Computed values

| Crystal | Case | Method | Remark | Standard-state Gibbs free energy change (25 °C) [kJ mol⁻¹] |
|---|---|---|---|---|
| aqueous conversion of [Mn(H3SiO4)(OH)(H2O)4] (octahedral, sextet, ligand bound by 1 O, protonated at O ×3) to [Mn(H3SiO4)(OH)(H2O)3] (trigonal bipyramidal, sextet, ligand bound by 1 O, protonated at O ×3) | balanced by liquid water; ligand, in any protonation state: silicate | r2SCAN-D4/SMD//B3LYP-D4 with no outer waters | not checked against measurements | 1.4 |
| the aqueous conversion of [MoO(C3H2O4)(OH)(H2O)2] (distorted octahedral, doublet, ligand bound by 2 carboxyl O) to [MoO(C3H3O4)(OH)2(H2O)2] (octahedral, doublet, ligand bound by 1 carboxyl O, protonated at carboxyl O) | balanced by liquid water; ligand, in any protonation state: malonate | PBE0-D3(BJ)/SMD//B3LYP-D4 with no outer waters | not checked against measurements | 7.7 |
| aqueous conversion of [Hf(C6H5O)(OH)(H2O)6]²⁺ (dodecahedral, singlet, ligand bound by 1 phenolic O) to [Hf(C6H5O)(OH)(H2O)5]²⁺ (pentagonal bipyramidal, singlet, ligand bound by 1 phenolic O) | balanced by liquid water; ligand, in any protonation state: phenolate | LC-ωPBE-D3(BJ)/SMD//B3LYP-D4 with no outer waters | not checked against measurements | 3.3 |
| aqueous conversion of [Zn(CH2N5)(OH)(H2O)3] (distorted trigonal bipyramidal, singlet, ligand bound by 1 ring N) to [Zn(CH2N5)(OH)(H2O)2] (tetrahedral, singlet, ligand bound by 1 ring N) | balanced by liquid water; ligand, in any protonation state: 5-aminotetrazolate | r2SCAN-D4/SMD//B3LYP-D4 with no outer waters | not checked against measurements | 0.3 |
| aqueous conversion of [Pd(C2H6NO)(H2O)2]⁺ (square planar, singlet, ligand bound by 1 alcohol O and 1 amine N) to [Pd(C2H7NO)(OH)(H2O)2]⁺ (square planar, singlet, ligand bound by 1 amine N, protonated at alcohol O) | balanced by liquid water; ligand, in any protonation state: ethanolamine | PBE0-D3(BJ)/SMD//B3LYP-D4 with no outer waters | not checked against measurements | 14.5 |
| aqueous conversion of [Cr(C2H8N2)2(H2O)2]³⁺ (octahedral, quartet, ligand bound by 4 amine N) to [Cr(C2H9N2)2(OH)2(H2O)2]³⁺ (octahedral, quartet, ligand bound by 2 amine N, protonated at amine N ×2) | balanced by liquid water; ligand, in any protonation state: ethylenediamine | LC-ωPBE-D3(BJ)/SMD//B3LYP-D4 with no outer waters | not checked against measurements | 40.4 |
| aqueous conversion of [Pb(H3SiO4)2(H2O)2] (distorted seesaw, singlet, ligand bound by 2 O, protonated at O ×6) to [Pb(H3SiO4)(H4SiO4)(OH)(H2O)] (seesaw, singlet, ligand bound by 1 O and 1 OH, protonated at O ×6 and coordinated O) | balanced by liquid water; ligand, in any protonation state: silicate | PBE0-D3(BJ)/SMD//B3LYP-D4 with no outer waters | not checked against measurements | 7.5 |
| aqueous conversion of [Ta(C6H4O2)2(OH)(H2O)2] (pentagonal bipyramidal, singlet, ligand bound by 4 phenolic O) to [Ta(C6H4O2)(C6H5O2)(OH)2(H2O)] (octahedral, singlet, ligand bound by 3 phenolic O, protonated at phenolic O) | balanced by liquid water; ligand, in any protonation state: catecholate | ωB97M-V/SMD//B3LYP-D4 with 12 explicit outer waters and a learned potential's vibrations | not checked against measurements; unsure by about 10 kJ/mol | 7.0 |
| aqueous conversion of [Cd(C2H8N2)(OH)(H2O)2]⁺ (distorted trigonal bipyramidal, singlet, ligand bound by 2 amine N) to [Cd(C2H8N2)(OH)]⁺ (trigonal planar, singlet, ligand bound by 2 amine N) | balanced by liquid water; ligand, in any protonation state: ethylenediamine | r2SCAN-D4/SMD//B3LYP-D4 with no outer waters | not checked against measurements | 16.6 |
| aqueous conversion of [Bi(C6H4O7)(H2O)3]⁻ (pentagonal pyramidal, singlet, ligand bound by 1 alcohol O and 2 carboxyl O) to [Bi(C6H4O7)(H2O)4]⁻ (capped trigonal prismatic, singlet, ligand bound by 1 alcohol O and 2 carboxyl O) | balanced by liquid water; ligand, in any protonation state: citrate | ωB97M-V/SMD//B3LYP-D4 with 12 explicit outer waters and a learned potential's vibrations | not checked against measurements; unsure by about 10 kJ/mol | 4.0 |
| aqueous conversion of [Sb(C4H4O6)(OH)4]⁻ (octahedral, singlet, ligand bound by 1 alcohol O and 1 carboxyl O, protonated at alcohol O and carboxyl O) to [Sb(C4H3O6)(OH)3]⁻ (octahedral, singlet, ligand bound by 1 alcohol O and 2 carboxyl O, protonated at alcohol O) | balanced by liquid water; ligand, in any protonation state: L-tartrate | PBE0-D3(BJ)/SMD//B3LYP-D4 with no outer waters | not checked against measurements | -2.4 |
| aqueous conversion of [VO(C6H5O2)2(H2O)2]⁺ (distorted octahedral, singlet, ligand bound by 2 phenolic O and 1 phenolic OH, protonated at coordinated phenolic O and phenolic O) to [VO(C6H5O2)2(H2O)3]⁺ (octahedral, singlet, ligand bound by 2 phenolic O, protonated at phenolic O ×2) | balanced by liquid water; ligand, in any protonation state: catecholate | LC-ωPBE-D3(BJ)/SMD//B3LYP-D4 with no outer waters | not checked against measurements | 29.9 |
| aqueous conversion of [Sn(C6H4O2)2(H2O)2] (distorted octahedral, singlet, ligand bound by 4 phenolic O) to [Sn(C6H4O2)2(H2O)3] (pentagonal bipyramidal, singlet, ligand bound by 4 phenolic O) | balanced by liquid water; ligand, in any protonation state: catecholate | ωB97M-V/SMD//B3LYP-D4 with no outer waters | not checked against measurements | 24.8 |
| aqueous conversion of [Zn(C3H4N2)2(OH)(H2O)2]⁺ (trigonal bipyramidal, singlet, ligand bound by 2 ring N, protonated at ring N ×2) to [Zn(C3H4N2)2(OH)(H2O)]⁺ (tetrahedral, singlet, ligand bound by 2 ring N, protonated at ring N ×2) | balanced by liquid water; ligand, in any protonation state: pyrazole | ωB97M-V/SMD//B3LYP-D4 with no outer waters | not checked against measurements | -5.6 |
| the aqueous conversion of [Zr(C5H7O2)2(OH)2] (distorted octahedral, singlet, ligand bound by 4 carbonyl O) to [Zr(C5H7O2)2(OH)2(H2O)] (pentagonal bipyramidal, singlet, ligand bound by 4 carbonyl O) | balanced by liquid water; ligand, in any protonation state: acetylacetonate | LC-ωPBE-D3(BJ)/SMD//B3LYP-D4 with no outer waters | not checked against measurements | 20.5 |
| the aqueous conversion of [Sn(C2O4)(OH)]⁻ (distorted trigonal pyramidal, singlet, ligand bound by 2 carboxyl O) to [Sn(C2O4)(OH)(H2O)]⁻ (seesaw, singlet, ligand bound by 2 carboxyl O) | balanced by liquid water; ligand, in any protonation state: oxalate | r2SCAN-D4/SMD//B3LYP-D4 with no outer waters | not checked against measurements | 5.9 |
| aqueous conversion of [Cu(H2O2)(O2)(H2O)4]⁺ (octahedral, triplet, ligand bound by 1 O and 1 OH, protonated at O and coordinated O) to [Cu(H2O2)(O2)(H2O)3]⁺ (square pyramidal, triplet, ligand bound by 1 O and 1 OH, protonated at O and coordinated O) | balanced by liquid water; ligand, in any protonation state: peroxide | LC-ωPBE-D3(BJ)/SMD//B3LYP-D4 with no outer waters | not checked against measurements; a ligand is largely a radical, so the oxidation state is only formal | 0.7 |
| the aqueous conversion of [Ni(HO2)(H2O2)(O2)(H2O)3] (octahedral, quartet, ligand bound by 2 O and 1 OH, protonated at O ×2 and coordinated O) to [Ni(HO2)(H2O2)(O2)(H2O)2] (octahedral, doublet, ligand bound by 3 O and 1 OH, protonated at O ×2 and coordinated O) | balanced by liquid water; ligand, in any protonation state: peroxide | PBE0-D3(BJ)/SMD//B3LYP-D4 with no outer waters | not checked against measurements; a ligand is largely a radical, so the oxidation state is only formal | 18.8 |
| aqueous conversion of [TaO(C2H4NO2)(OH)3]⁻ (distorted octahedral, singlet, ligand bound by 1 O on N and 1 carbonyl O, protonated at amide N) to [Ta(C2H4NO2)(OH)5]⁻ (pentagonal bipyramidal, singlet, ligand bound by 1 O on N and 1 carbonyl O, protonated at amide N) | balanced by liquid water; ligand, in any protonation state: acetohydroxamate | r2SCAN-D4/SMD//B3LYP-D4 with no outer waters | not checked against measurements | 23.9 |
| the aqueous conversion of [Zn(C5H7O2)2(H2O)2] (octahedral, singlet, ligand bound by 4 carbonyl O) to [Zn(C5H7O2)2(H2O)] (trigonal bipyramidal, singlet, ligand bound by 4 carbonyl O) | balanced by liquid water; ligand, in any protonation state: acetylacetonate | ωB97M-V/SMD//B3LYP-D4 with 12 explicit outer waters and a learned potential's vibrations | not checked against measurements; unsure by about 10 kJ/mol | 21.0 |
| aqueous conversion of [Sn(NO3)2(H2O)2] (roughly pentagonal pyramidal, singlet, ligand bound by 4 O) to [Sn(NO3)2(H2O)] (seesaw, singlet, ligand bound by 3 O) | balanced by liquid water; ligand, in any protonation state: nitrate | ωB97M-V/SMD//B3LYP-D4 with no outer waters | not checked against measurements | -3.6 |
| aqueous conversion of [Hf(C2H4NO2)(OH)(H2O)4]²⁺ (pentagonal bipyramidal, singlet, ligand bound by 1 O on N and 1 carbonyl O, protonated at amide N) to [Hf(C2H4NO2)(OH)(H2O)5]²⁺ (dodecahedral, singlet, ligand bound by 1 O on N and 1 carbonyl O, protonated at amide N) | balanced by liquid water; ligand, in any protonation state: acetohydroxamate | ωB97M-V/SMD//B3LYP-D4 with no outer waters | not checked against measurements | 14.9 |
| aqueous conversion of [Zr(C2H3O2)(OH)(H2O)5]²⁺ (dodecahedral, singlet, ligand bound by 2 carboxyl O) to [Zr(C2H3O2)(OH)(H2O)4]²⁺ (pentagonal bipyramidal, singlet, ligand bound by 2 carboxyl O) | balanced by liquid water; ligand, in any protonation state: acetate | r2SCAN-D4/SMD//B3LYP-D4 with no outer waters | not checked against measurements | 1.7 |
| aqueous conversion of [Y(C3H2O4)(OH)(H2O)4] (capped trigonal prismatic, singlet, ligand bound by 2 carboxyl O) to [Y(C3H2O4)(OH)(H2O)6] (dodecahedral, singlet, ligand bound by 1 carboxyl O) | balanced by liquid water; ligand, in any protonation state: malonate | ωB97M-V/SMD//B3LYP-D4 with 12 explicit outer waters and a learned potential's vibrations | not checked against measurements; unsure by about 10 kJ/mol | 4.0 |